DFT results

When Sn4Se3S (Pm) is calculated with r2SCAN+rVV10, the net magnetic moment μ is 0.00 μB per atom.
When Mg1 Nb4 O10 (P1) is calculated with r2SCAN, the ρ_calc is 5.21 g cm⁻³, the decomposition energy ΔE_d (compound minus competing phases) is 73 meV atom⁻¹ and the cohesive energy E_c is 6.54 eV per atom.